DFT results

AlNi₂Hf₂Sb (I4̄2d) | PET-OMat-S (machine-learned potential) | bulk modulus B0: 127 GPa
Sc₂SiTe (R3̄m) | DFT-PBEsol | bulk modulus B0: 74 GPa
Al₄SeS₃Cl₄ (P3m1) | HSE06+D3 | bulk modulus B0: 22 GPa
Mg3RhPt2In3 (P-62m) | PET-OMat-S (machine-learned potential) | bulk modulus B0: 87 GPa
Ga₅InAs₃Sb₃ (Cm) | PET-OMat-S (machine-learned potential) | bulk modulus B0: 48 GPa
PdRb₂Br₄Cl₂ (I4/mmm) | PET-OMAD-S (machine-learned potential) | bulk modulus B0: 13 GPa
BiAgNi₆ (P4/mmm) | DFT-r2SCAN | bulk modulus B0: 161 GPa
Y2Au2Zn3 (C2/m) | PET-MAD-S 1.6 (machine-learned potential) | bulk modulus B0: 88 GPa
ordered Hf₁.₅Zr₂.₅C₂SO (Pm) | SevenNet-l3i5 (machine-learned potential) | bulk modulus B0: 192 GPa
AlCoIrMn (F4̄3m) | DFT-PBEsol | bulk modulus B0: 231 GPa
SrGaNbO5 (C2/c) | SevenNet-0 (machine-learned potential) | bulk modulus B0: 100 GPa
Ga₂MoTi₂ (P4/mbm) | SevenNet-0 (machine-learned potential) (remark: doubtful: the cell is unstable against strain in DFT) | bulk modulus B0: 150 GPa
ordered Pd₅AuSb₀.₅As₀.₅ (I4/mmm) | SevenNet-l3i5 (machine-learned potential) | bulk modulus B0: 136 GPa
CuAl2-type Ta2Ni (I4/mcm) | PET-OMat-S (machine-learned potential) | bulk modulus B0: 204 GPa
VCoO₄ (C2/m) | PET-OMat-S (machine-learned potential) | bulk modulus B0: 158 GPa
Pb₃Al₂La₂Ge (P3m1) | DFT-PBEsol | bulk modulus B0: 52 GPa
ordered Mg₀.₂₅Zn₀.₇₅Pd (P4/mmm) | DFT-PBEsol | bulk modulus B0: 149 GPa
ZnHf₅ (Cmmm) | PET-OMat-S (machine-learned potential) | bulk modulus B0: 94 GPa
Cr₅MgTeSe₇ (R3m) | SevenNet-0 (machine-learned potential) | bulk modulus B0: 64 GPa
AgCdY₁₀ (I4/mmm) | DFT-r2SCAN | bulk modulus B0: 42 GPa
ordered Mg₀.₅Cd₀.₅S₀.₅Te₀.₃₇₅Se₀.₁₂₅ (I4/mmm) | PET-MAD-S 1.6 (machine-learned potential) | bulk modulus B0: 64 GPa
Co6Pd2FeNi (Amm2) | EAM (force field) | bulk modulus B0: 172 GPa
MgCd2CuO4 (Cmmm) | DFT-PBEsol | bulk modulus B0: 138 GPa
In₅S₇ (C2/m) | DFT-PBEsol | bulk modulus B0: 40 GPa
Ti₈Si₂C₃N (Cm) | PET-OMAD-S (machine-learned potential) | bulk modulus B0: 179 GPa
IrMnCrSi (F4̄3m) | SevenNet-0 (machine-learned potential) | bulk modulus B0: 246 GPa
FeRu₂Ti₃ (P4/mmm) | DFT-PBEsol | bulk modulus B0: 225 GPa
Na2Fe2OSe2 (I4/mmm) | DFT-PBEsol | bulk modulus B0: 48 GPa
Cu₅CoTi₆ (Cmm2) | MACE-MPA-0 (machine-learned potential) | bulk modulus B0: 147 GPa
Ag₃Rb₂CsAs₂ (R3̄m) | DFT-HSE06 | bulk modulus B0: 21 GPa
Zn₃Cd₃TeS₃Se₂ (Cm) | DFT-PBEsol | bulk modulus B0: 60 GPa
Sr3NiAl3Ge2 (P-62m) | DFT-HSE06 | bulk modulus B0: 56 GPa